First-principles data

We ran DFT-r2SCAN on B at the Σ3 (112)[1-10] symmetric tilt grain boundary of bcc Mo (one solute per 0.73 nm² of boundary area) (remark: not checked against measurements) and found that its solute energy at the most stable free-surface site on either side of the fracture, relative to interstitial solution in bulk Mo (negative = segregates) is -2.28 eV.